Simulation summary

Li2TaNbFe2Sn2 (space group P-4m2) (1 + 1 superlattice) was studied in mBJ, where its conduction-band effective mass equals 0.42 mₑ.